B2 CoFe (Pm-3m), +3% uniaxial strain along [111]
functional: DFT-PBEsol
unit cell dimension a: 2.815 angstrom
ρ: 8.555 g cm⁻³
average nearest-neighbor distance ⟨dNN⟩: 2.417 angstrom
shortest Fe–neighbor distance in the first coordination shell: 2.417 angstrom
distance from iron to the furthest atom in its first coordination sphere: 2.497 angstrom
mean transverse strain ε_trans: -0.688 %
experiment: unstrained CoFe (wairauite, Pm-3m): density = 8.23 g/cm³ (calculated from X-ray cell); unstrained CoFe (CsCl type (B2), Pm-3m): a = 2.855 Å

Fe2CoNi (Pmmm)
functional: DFT (LDA)
unit cell dimension a: 2.414 angstrom
lattice parameter b: 3.435 angstrom
cell length c: 4.836 angstrom
ρ: 9.498 g cm⁻³
average nearest-neighbor distance ⟨dNN⟩: 2.387 angstrom
shortest Fe–neighbor distance in the first coordination shell: 2.362 angstrom

LuYO3 (P3m1), +1% biaxial strain in the (0001) plane
functional: DFT-PBEsol
unit cell dimension a: 3.619 angstrom
cell length c: 5.653 angstrom
ρ: 8.077 g cm⁻³
average nearest-neighbor distance ⟨dNN⟩: 2.234 angstrom
shortest Lu–neighbor distance in the first coordination shell: 2.149 angstrom
εzz (z normal to the (0001) plane): -1.107 %

Pb4FeRuTa2O12 (I4/mmm)
functional: DFT-PBEsol
unit cell dimension a: 5.631 angstrom
cell length c: 16.06 angstrom
ρ: 10.04 g cm⁻³
average nearest-neighbor distance ⟨dNN⟩: 2.114 angstrom
shortest Pb–neighbor distance in the first coordination shell: 2.654 angstrom
distance from lead to the furthest atom in its first coordination sphere: 3.011 angstrom

Sn2GeSi3N8 (C2), +0.8% biaxial strain in the (001) plane
functional: DFT-PBE
unit cell dimension a: 9.800 angstrom
lattice parameter b: 6.979 angstrom
cell length c: 6.835 angstrom
ρ: 5.047 g cm⁻³
average nearest-neighbor distance ⟨dNN⟩: 1.809 angstrom
shortest N–neighbor distance in the first coordination shell: 1.745 angstrom

Li2NbBiO6 (R3), -2% biaxial strain in the (0001) plane
functional: DFT-PBEsol
unit cell dimension a: 5.239 angstrom
cell length c: 14.41 angstrom
ρ: 5.990 g cm⁻³
average nearest-neighbor distance ⟨dNN⟩: 1.998 angstrom
shortest Nb–neighbor distance in the first coordination shell: 1.891 angstrom
distance from niobium to the furthest atom in its first coordination sphere: 2.122 angstrom

CuSbSe2O8 (Pm)
functional: DFT-PBEsol
unit cell dimension a: 4.956 angstrom
lattice parameter b: 6.771 angstrom
cell length c: 5.209 angstrom
ρ: 4.525 g cm⁻³
average nearest-neighbor distance ⟨dNN⟩: 1.740 angstrom
cell angle beta (conventional cell): 98.47 °

rhombohedral perovskite lanthanum gallate, +1.5% uniaxial strain along [0001]
functional: DFT-PBE
unit cell dimension a: 5.577 angstrom
cell length c: 13.66 angstrom
ρ: 6.948 g cm⁻³
average nearest-neighbor distance ⟨dNN⟩: 2.088 angstrom
shortest La–neighbor distance in the first coordination shell: 2.408 angstrom
distance from lanthanum to the furthest atom in its first coordination sphere: 2.408 angstrom
experiment: unstrained LaGaO3 (high-temperature, LaAlO3 type, R-3c): a = 5.579, c = 13.54 Å (high-temperature phase, hexagonal axes); unstrained LaGaO3 (perovskite, Pnma): density = 7.208 g/cm³ (from unit-cell volume)